Computed values

With DFT (PBE), we obtain for MoSTe (F-43m) a volume of 22.9 Å³/atom.
With DFT (PBEsol), we obtain for TeSe (P4/mmm) (-2.25% uniaxial strain along [110], other dimensions held) (remark: without LO-TO splitting) a highest zone-center phonon frequency of 166 cm-1.
Calculations on ordered Sn₁.₅Ge₀.₅SiN₄ (Pm) (-1% uniaxial strain along [001]) with HSE06@PBE yield a calculated smallest direct gap of 2.341 eV.
With PBE+D3(BJ), we obtain for WSSe (Pm) (-3.6% biaxial strain in the (001) plane, other dimensions held) an energy relative to the unstrained cell of 44.01 meV/atom and a mean in-plane stress, positive in tension of -11.35 GPa.
With SevenNet-l3i5+D3(BJ) (machine-learned potential), we obtain for ordered SnS₁.₅Se₀.₅ (Pmc2₁) a volume of 23.9 Å³/atom.
Calculations on Sc₂InBN₄ (Cm) with DFT (PBEsol) yield a hole mass (harmonic mean over directions) of 1.203 m_e.
Calculations on Mo₂O₃S₃ (C2/m) with DFT (PBE) (remark: doubtful: it includes the strain energy of another functional's geometry) yield a formation energy of -0.92 eV/atom.
Calculations on Cs2FeCdSi6N6 (Fm-3m) with DFT-LDA yield a calculated band gap of 1.59 eV.